First-principles data

Task: estimate the r2SCAN meta-GGA result for monoclinic AlZn3Cu6 in P2_1/m, no. 11.
Answer: G-modulus 43 GPa and modulus of elasticity in tension 116 GPa

Q: What does r2SCAN meta-GGA give for Ca48Ge7BO64 in Fm-3m?
A: The formation enthalpy is -2.90 eV/atom.

Q: What does r2SCAN+rVV10 give for the (211) face of olivine-type Al2MgS4?
A: The surface energy per unit area is 0.81 J/m2.

Q: What does r2SCAN meta-GGA give for orthorhombic ScThGe4 in Amm2, no. 38?
A: The average volume per atom is 21.0 Å³ per atom.

Q: What does r2SCAN meta-GGA give for the (311) face of cubic MgBa2SeO6 in Fm-3m, no. 225?
A: The surface energy per unit area is 0.97 J/m2.

Task: estimate the r2SCAN+rVV10 result for rock-salt CdS in Fm-3m.
Answer: volumetric mass density 6.00 g/cm^3, energy relative to the most stable decomposition products 38 meV/atom and cohesive energy 2.95 eV/atom
Measurements on CdS (P63mc) find a cohesive energy of 2.85 eV per atom (Born-Haber cycle). Measurements on CdS (hexagonal, P63mc) find a density of 4.82 g/cm³ (298 K).

Q: What does r2SCAN+rVV10 give for the (01-1) face of triclinic In32RuAs7P24 in P1, no. 1?
A: The surface energy per unit area is 0.76 J/m2.

Task: estimate the HSE06 hybrid DFT result for monoclinic Zn2MgSe3 in Cc, no. 9.
Answer: formation enthalpy -1.04 eV/atom

Task: estimate the r2SCAN+rVV10 result for Dy4InSe3 in I4/mmm (remark: 4f moments left out).
Answer: total magnetic moment per atom 0.00 Bohr magnetons per atom

Q: What does r2SCAN meta-GGA give for the (001) face of tetragonal Cu2BaSe2 in I4/mmm, no. 139?
A: The surface energy per unit area is 0.55 J/m2.

Task: estimate the HSE06 hybrid DFT result for WLi2O4-IV.
Answer: theoretical energy band gap 5.23 eV
As measured, WLi2O4 (R-3) has an optical gap of 3.5 eV (indirect-transition Tauc fit, Kubelka-Munk Tauc plot).

Task: estimate the r2SCAN meta-GGA result for the (331) face of cubic Pt7Sc in Fm-3m, no. 225.
Answer: surface energy per unit area 1.93 J/m2